Computed values

When B$_2$GaN$_2$P (No. 156) is calculated with LDA, the volume is 10.4 Å³ per atom.